Simulation summary

CdS in P63mc, wurtzite structure, in shear on (0001) along [2-1-10], other stresses relaxed | r2SCAN meta-GGA | ΔV/V0 at shear strain γ = 1.4%: 0.0 % | ΔV/V0 at shear strain γ = 3.5%: -0.1 % | ΔV/V0 at shear strain γ = 7%: -0.2 % | ΔV/V0 at shear strain γ = 10.5%: -0.5 % | ΔV/V0 at shear strain γ = 14%: -0.9 % | ΔV/V0 at shear strain γ = 17.5%: -1.5 %
gaseous MeNO2, name: nitromethane | binary-encounter-Bethe (BEB) theory on G0W0 levels//ωB97X-D3(BJ) (remark: not checked against measurements) | Maxwellian EII rate coefficient at kT_e = 2 eV: 7.3e-17 m³/s | Maxwellian EII rate coefficient at kT_e = 3 eV: 7.8e-16 m³/s | Maxwellian EII rate coefficient at kT_e = 5 eV: 6.3e-15 m³/s | Maxwellian EII rate coefficient at kT_e = 10 eV: 4e-14 m³/s
the reaction CHCHCCHCHCHCCH* + O* → CHCHCCHCHCHCC* + OH* on Rh(100) | rev-vdW-DF2 (remark: this method missed its lab check) | reaction barrier referenced to the separately adsorbed reactants: 1.26 eV
amorphous In-Ga-Zn oxide (In:Ga:Zn = 2:1:2), O atom (bonded to 1 In, 1 Ga and 2 Zn; 2.74 Å from the defect) at an O vacancy holding one H (charge -1; as H on metal; the missing O was bonded to 1 Ga and 3 Zn; nearest metals Zn at 1.7 Å, Ga at 2.1 Å, Zn at 2.5 Å, Zn at 2.8 Å and In at 2.8 Å) | HSE06 on r2SCAN geometries (remark: such values missed their lab check; a learned potential made the glass; it may ionize in a larger cell; metals trap two of the electrons, and in HSE06 such forms are almost never as stable as charge +1) | ¹⁷O quadrupole coupling constant (C_Q): 2.62 MHz
beta-Si3N4 in P6_3/m, substitutional technetium on the silicon site, total spin moment of 1 μB in the -2 charge state and 0 μB in the -3 charge state, with a metastable structure in the -3 charge state | HISS (remark: one charge is never the lowest (negative U); a lower electronic state was found; such barriers missed their lab check, and real ones can be far lower) | classical activation energy for electron capture at charge -2, from the CC diagram: 0.20 eV | Eb (Marcus), electron capture, q = -2: 0.19 eV
3C-SiC (F-43m) with Mn on 3.12% of the Si sites (1.5×10²¹ cm⁻³), periodic array of neutral dopants, at the undoped r2SCAN lattice, no spin-orbit coupling | r2SCAN meta-GGA (remark: not checked against measurements) | computed mean E − E_VBM of the lowest majority-spin Mn d level in the gap: 1.43 eV | computed bottom of the lowest majority-spin Mn d level in the gap (above the valence band edge): 1.26 eV | computed top of the lowest in-gap Mn d level in the majority-spin channel, above the VBM: 1.63 eV | occupancy of the lowest-lying majority-spin Mn d gap state: 51 % | share on Mn of the lowest majority-spin Mn d level in the gap: 48 %
amorphous mixed oxide of indium, gallium and zinc in the atomic proportions 1:4:1, Ga atom (neighbours O at 1.79, 1.81 and 1.86 Å; H at 1.71 Å; nearest metal Zn at 3.05 Å; 1.71 Å from the defect) at an O vacancy holding one H (charge +1; as H on metal; the missing O was bonded to 1 In, 1 Ga and 1 Zn; nearest metals Ga at 1.9 Å, In at 2.1 Å, Zn at 2.2 Å, Ga at 3.5 Å and Zn at 3.6 Å) | HSE06 on r2SCAN geometries (remark: such values missed their lab check; a learned potential made the glass; the sign means little, as η is near 1) | ⁷¹Ga C_Q: 28.6 MHz | electric field gradient asymmetry parameter: 0.93
a layer of atomic F on the Al/Rh-terminated RhAl(110) surface, 10.6 F atoms/nm² | BEEF-vdW on rescaled rev-vdW-DF2 geometries (remark: the same calculation in rev-vdW-DF2 missed its lab check on pure metals; the layer reconstructs the surface, and other reconstructions may be lower; metastable, as a structure with another adatom moved lies lower) | per-F average adsorption energy relative to gaseous HF minus one-half gaseous H2, negative if exothermic: -0.91 eV